Computed values

acetylacetone (enol) adsorbed on hydroxylated monoclinic ZrO2(-111), with 2.3 terminal OH, 2.3 bridging OH and 2.3 H2O per nm², coverage 0.75 per nm², intact | r²SCAN+rVV10 (remark: at best metastable, as a reacted form is lower in r2SCAN+rVV10) | deformation energy of the surface: 0.24 eV | deformation energy of the adsorbate: 0.13 eV | interaction energy of the deformed adsorbate and surface: -1.62 eV | nonlocal dispersion term of the adsorption energy: -0.43 eV
Si2Cl6 adsorbed on bare Cu(100), coverage 0.99 per nm², intact | r²SCAN+rVV10 (remark: at best metastable, as a reacted form is lower in r2SCAN+rVV10) | deformation energy of the surface: 0.00 eV | deformation energy of the adsorbate: 0.08 eV | interaction energy of the deformed adsorbate and surface: -0.83 eV | nonlocal dispersion term of the adsorption energy: -0.58 eV
Zr(NMe2)4 adsorbed on β-Si3N4(0001) with 6.0 OH and 6.0 NH per nm², coverage 0.67 per nm², intact | r²SCAN+rVV10 (remark: the surface is metastable, as it has a lower form; at best metastable, as a reacted form is lower in r2SCAN+rVV10) | deformation energy of the surface: 0.53 eV | deformation energy of the adsorbate: 0.19 eV | interaction energy of the deformed adsorbate and surface: -1.80 eV | nonlocal dispersion term of the adsorption energy: -0.65 eV